HfZrTi2Mn8 [R3m]; r²SCAN; elastic shear modulus 85 GPa; Young's modulus 179 GPa
Mo2AlGe3 [P1]; r²SCAN; elastic shear modulus 130 GPa; Young's modulus 313 GPa
VPd5Cu2 [P4/mmm]; r²SCAN; elastic shear modulus 67 GPa; Young's modulus 180 GPa
CuFe2GeC2O4F12 [Pmna]; r2SCAN+rVV10; elastic shear modulus 27 GPa; Young's modulus 70 GPa
Rb7Li5Cd3Mn2Fe2S14 [Cm]; r2SCAN+rVV10; elastic shear modulus 18 GPa; Young's modulus 46 GPa
ScMoBe4 [P63/mmc]; r²SCAN; elastic shear modulus 96 GPa; Young's modulus 231 GPa
Mn9Ir4Pd7 [P4mm]; r²SCAN; elastic shear modulus 85 GPa; Young's modulus 217 GPa
Li26AgBi9 [P-62m]; r2SCAN+rVV10; elastic shear modulus 23.2 GPa; Young's modulus 54 GPa
MgAl2O4 [R-3m]; r²SCAN; elastic shear modulus 64 GPa; Young's modulus 157 GPa [lab value: MgAl2O4 (spinel, Fd-3m): shear modulus 108 GPa (single crystal, 298 K, Hill average from single-crystal elastic constants), Young's modulus 260 GPa (typical, dense ceramic)]
Ti8C4N3 [C2/m]; r²SCAN; elastic shear modulus 182 GPa; Young's modulus 439 GPa
CrVO4-type gallium orthophosphate [Cmcm]; r²SCAN; elastic shear modulus 83 GPa; Young's modulus 203 GPa
Be4SiO3N2 [Cmc2_1]; r²SCAN; elastic shear modulus 170 GPa; Young's modulus 409 GPa
Al2VO4 [C2/m]; r2SCAN+U; elastic shear modulus 114 GPa; Young's modulus 289 GPa
Co2P [Pnma]; PBEsol; elastic shear modulus 91 GPa; Young's modulus 244 GPa
Cu3Mg2AlO8 [P4332]; r2SCAN+U; elastic shear modulus 75 GPa; Young's modulus 196 GPa
Hf2Zr2CN3 [R-3m]; r²SCAN; elastic shear modulus 175 GPa; Young's modulus 429 GPa
Mn3Ni2Si [Fd-3m]; r²SCAN; elastic shear modulus 90 GPa; Young's modulus 221 GPa
P12O25 [P21/m]; r2SCAN+rVV10; elastic shear modulus 38 GPa; Young's modulus 91 GPa
CsCu2F6 [I4_1/amd]; r2SCAN+rVV10; elastic shear modulus 14 GPa; Young's modulus 40 GPa
Na2CuNiF6 [P21/c]; r²SCAN; elastic shear modulus 31 GPa; Young's modulus 82 GPa
CrPoI [P-3m1]; r2SCAN+rVV10; elastic shear modulus 14 GPa; Young's modulus 37 GPa
Fe3B5 [P2_1/m]; r²SCAN; elastic shear modulus 176 GPa; Young's modulus 421 GPa
CuHgO2 [I4_1/a]; r2SCAN+U; elastic shear modulus 34 GPa; Young's modulus 91 GPa
Y2MgO4 [Fd-3m]; r²SCAN; elastic shear modulus 67 GPa; Young's modulus 170 GPa
NiIr [P4/mmm]; r²SCAN; elastic shear modulus 141 GPa; Young's modulus 363 GPa
LaScCo2C2 [P2_1]; PBEsol; elastic shear modulus 35 GPa; Young's modulus 98 GPa
Ti6NbGa [Amm2]; PBEsol; elastic shear modulus 38.7 GPa; Young's modulus 105 GPa
Li6Ta3Cl13 [Fm-3m]; r²SCAN; elastic shear modulus 6 GPa; Young's modulus 14 GPa
ordered Ti3Cr3Ge1.5Si0.5Sb [P-6]; PBEsol; elastic shear modulus 70 GPa; Young's modulus 183 GPa
La4SbO4I [Cmmm]; r2SCAN+D4; elastic shear modulus 34 GPa; Young's modulus 87 GPa
ThMnSiH [P4/nmm]; r²SCAN; elastic shear modulus 62 GPa; Young's modulus 153 GPa
Sr2PtHg [Amm2]; r2SCAN+rVV10; elastic shear modulus 20 GPa; Young's modulus 53 GPa